Computed values

According to r2SCAN, rhombohedral InTlF$_{6}$ (R$\bar{3}$) (on the lattice of InRhF6) has a calculated E$_{gap}$ of 3.56 eV. At the HSE06 level, monoclinic Ru$_{4}$Rh$_{2}$NiAl$_{7}$ (C2/m) (at 6 GPa) shows a calculated E$_{gap}$ of 0.00 eV. At the vdW-DF3-opt2 level, C12H12Cl4AuN2 (P-1, no. 2) shows a calculated E$_{gap}$ of 0.00 eV. According to optB86b-vdW, monoclinic Ta$_{2}$CrTe$_{6}$ (C2/m) has a calculated E$_{gap}$ of 0.00 eV.